{"compound": "Ti2NbMo3", "space_group": "Imma", "method": "DFT (r2SCAN)", "PDOS(E_F) of titanium 3d orbitals per eV per atom of Ti": 1.37, "PDOS(E_F) of niobium 4d orbitals per eV per atom of Nb": 0.67, "PDOS(E_F) of molybdenum 4d orbitals per eV per atom of Mo": 1.40}
{"compound": "Mo2Rh5Pt2", "space_group": "No. 12", "method": "DFT (r2SCAN)", "PDOS(E_F) of molybdenum 4d orbitals per eV per atom of Mo": 0.95, "PDOS(E_F) of rhodium 4d orbitals per eV per atom of Rh": 0.76, "PDOS(E_F) of platinum 5d orbitals per eV per atom of Pt": 0.63}
{"compound": "La5IrIn", "space_group": "P4/mmm", "method": "DFT (r2SCAN)", "PDOS(E_F) of lanthanum 5d orbitals per eV per atom of La": 1.12, "PDOS(E_F) of lanthanum 4f orbitals per eV per atom of La": 0.14, "PDOS(E_F) of iridium 5d orbitals per eV per atom of Ir": 0.34, "PDOS(E_F) of indium 5s orbitals per eV per atom of In": 0.008, "PDOS(E_F) of indium 5p orbitals per eV per atom of In": 0.33}
{"compound": "Pt2MnIn", "space_group": "No. 59", "method": "DFT (r2SCAN)", "PDOS(E_F) of platinum 5d orbitals per eV per atom of Pt": 0.16, "PDOS(E_F) of manganese 3d orbitals per eV per atom of Mn": 0.18, "PDOS(E_F) of indium 5s orbitals per eV per atom of In": 0.057, "PDOS(E_F) of indium 5p orbitals per eV per atom of In": 0.25}
{"compound": "NdRh4B4", "space_group": "No. 137", "method": "DFT (r2SCAN)", "PDOS(E_F) of neodymium 5d orbitals per eV per atom of Nd": 0.57, "PDOS(E_F) of rhodium 4d orbitals per eV per atom of Rh": 0.61, "PDOS(E_F) of boron 2p orbitals per eV per atom of B": 0.31}
{"compound": "Zr6Ru5Pd", "space_group": "No. 71", "method": "DFT (r2SCAN)", "PDOS(E_F) of zirconium 4d orbitals per eV per atom of Zr": 0.64, "PDOS(E_F) of ruthenium 4d orbitals per eV per atom of Ru": 0.45, "PDOS(E_F) of palladium 4d orbitals per eV per atom of Pd": 0.78}
{"compound": "Ba2C", "space_group": "No. 123", "method": "DFT (r2SCAN)", "PDOS(E_F) of barium 5d orbitals per eV per atom of Ba": 0.77, "PDOS(E_F) of carbon 2p orbitals per eV per atom of C": 0.19}
{"compound": "Ag2ZnSn", "space_group": "No. 123", "method": "DFT (r2SCAN)", "PDOS(E_F) of silver 4d orbitals per eV per atom of Ag": 0.043, "PDOS(E_F) of zinc 3d orbitals per eV per atom of Zn": 0.006, "PDOS(E_F) of tin 5s orbitals per eV per atom of Sn": 0.092, "PDOS(E_F) of tin 5p orbitals per eV per atom of Sn": 0.38}
{"compound": "Y2InSn2", "space_group": "No. 127", "method": "DFT (r2SCAN)", "PDOS(E_F) of yttrium 4d orbitals per eV per atom of Y": 0.64, "PDOS(E_F) of indium 5s orbitals per eV per atom of In": 0.23, "PDOS(E_F) of indium 5p orbitals per eV per atom of In": 0.23, "PDOS(E_F) of tin 5s orbitals per eV per atom of Sn": 0.047, "PDOS(E_F) of tin 5p orbitals per eV per atom of Sn": 0.23}
{"compound": "ErNi2Si2", "space_group": "No. 139", "method": "DFT (r2SCAN)", "PDOS(E_F) of erbium 5d orbitals per eV per atom of Er": 0.65, "PDOS(E_F) of nickel 3d orbitals per eV per atom of Ni": 0.73, "PDOS(E_F) of silicon 3p orbitals per eV per atom of Si": 0.32}
{"compound": "Ba2SrPd2", "space_group": "No. 127", "method": "DFT (r2SCAN)", "PDOS(E_F) of barium 5d orbitals per eV per atom of Ba": 0.35, "PDOS(E_F) of strontium 4d orbitals per eV per atom of Sr": 0.24, "PDOS(E_F) of palladium 4d orbitals per eV per atom of Pd": 0.054}
{"compound": "Ca3ScAg4", "space_group": "No. 123", "method": "DFT (r2SCAN)", "PDOS(E_F) of calcium 3d orbitals per eV per atom of Ca": 0.85, "PDOS(E_F) of scandium 3d orbitals per eV per atom of Sc": 1.25, "PDOS(E_F) of silver 4d orbitals per eV per atom of Ag": 0.048}
{"compound": "YMnNiSi2", "space_group": "I-4m2", "method": "DFT (r2SCAN)", "PDOS(E_F) of yttrium 4d orbitals per eV per atom of Y": 0.32, "PDOS(E_F) of manganese 3d orbitals per eV per atom of Mn": 0.59, "PDOS(E_F) of nickel 3d orbitals per eV per atom of Ni": 0.55, "PDOS(E_F) of silicon 3p orbitals per eV per atom of Si": 0.21}
{"compound": "URu2Zn20", "space_group": "No. 227", "method": "DFT (r2SCAN)", "PDOS(E_F) of uranium 6d orbitals per eV per atom of U": 0.56, "PDOS(E_F) of uranium 5f orbitals per eV per atom of U": 1.67, "PDOS(E_F) of ruthenium 4d orbitals per eV per atom of Ru": 0.42, "PDOS(E_F) of zinc 3d orbitals per eV per atom of Zn": 0.006}
{"compound": "Cu2Cr3HfSe8", "space_group": "R-3m", "method": "DFT (r2SCAN)", "PDOS(E_F) of copper 3d orbitals per eV per atom of Cu": 0.40, "PDOS(E_F) of chromium 3d orbitals per eV per atom of Cr": 0.19, "PDOS(E_F) of hafnium 5d orbitals per eV per atom of Hf": 0.098, "PDOS(E_F) of selenium 4p orbitals per eV per atom of Se": 0.34}
{"compound": "Sc3NiAl3Ge2", "space_group": "No. 189", "method": "DFT (r2SCAN)", "PDOS(E_F) of scandium 3d orbitals per eV per atom of Sc": 0.68, "PDOS(E_F) of nickel 3d orbitals per eV per atom of Ni": 0.56, "PDOS(E_F) of aluminum 3p orbitals per eV per atom of Al": 0.23, "PDOS(E_F) of germanium 4s orbitals per eV per atom of Ge": 0.025, "PDOS(E_F) of germanium 4p orbitals per eV per atom of Ge": 0.15}
{"compound": "Hf4TaRu5", "space_group": "P4/mmm", "method": "DFT (r2SCAN)", "PDOS(E_F) of hafnium 5d orbitals per eV per atom of Hf": 0.18, "PDOS(E_F) of tantalum 5d orbitals per eV per atom of Ta": 0.64, "PDOS(E_F) of ruthenium 4d orbitals per eV per atom of Ru": 0.42}
{"compound": "Sc5Si4", "space_group": "No. 62", "method": "DFT (r2SCAN)", "PDOS(E_F) of scandium 3d orbitals per eV per atom of Sc": 1.09, "PDOS(E_F) of silicon 3p orbitals per eV per atom of Si": 0.18}
{"compound": "Y2Ga6Al", "space_group": "P-3m1", "method": "DFT (r2SCAN)", "PDOS(E_F) of yttrium 4d orbitals per eV per atom of Y": 0.39, "PDOS(E_F) of gallium 4s orbitals per eV per atom of Ga": 0.064, "PDOS(E_F) of gallium 4p orbitals per eV per atom of Ga": 0.18, "PDOS(E_F) of aluminum 3p orbitals per eV per atom of Al": 0.14}
{"compound": "Zr3Ti2Al4", "space_group": "No. 12", "method": "DFT (r2SCAN)", "PDOS(E_F) of zirconium 4d orbitals per eV per atom of Zr": 0.54, "PDOS(E_F) of titanium 3d orbitals per eV per atom of Ti": 1.07, "PDOS(E_F) of aluminum 3p orbitals per eV per atom of Al": 0.15}
{"compound": "TaPd2Au", "space_group": "Pmmm", "method": "DFT (r2SCAN)", "PDOS(E_F) of tantalum 5d orbitals per eV per atom of Ta": 1.12, "PDOS(E_F) of palladium 4d orbitals per eV per atom of Pd": 0.23, "PDOS(E_F) of gold 5d orbitals per eV per atom of Au": 0.099}
{"compound": "La2CoGa", "space_group": "Cmcm", "method": "DFT (r2SCAN)", "PDOS(E_F) of lanthanum 5d orbitals per eV per atom of La": 0.52, "PDOS(E_F) of lanthanum 4f orbitals per eV per atom of La": 0.083, "PDOS(E_F) of cobalt 3d orbitals per eV per atom of Co": 0.37, "PDOS(E_F) of gallium 4s orbitals per eV per atom of Ga": 0.033, "PDOS(E_F) of gallium 4p orbitals per eV per atom of Ga": 0.74}
{"compound": "Na6InSn2", "space_group": "No. 166", "method": "DFT (r2SCAN)", "PDOS(E_F) of indium 5s orbitals per eV per atom of In": 0.060, "PDOS(E_F) of indium 5p orbitals per eV per atom of In": 0.91, "PDOS(E_F) of tin 5s orbitals per eV per atom of Sn": 0.044, "PDOS(E_F) of tin 5p orbitals per eV per atom of Sn": 0.65}
{"compound": "HfNi5B2", "space_group": "No. 71", "method": "DFT (r2SCAN)", "PDOS(E_F) of hafnium 5d orbitals per eV per atom of Hf": 0.37, "PDOS(E_F) of nickel 3d orbitals per eV per atom of Ni": 0.41, "PDOS(E_F) of boron 2p orbitals per eV per atom of B": 0.18}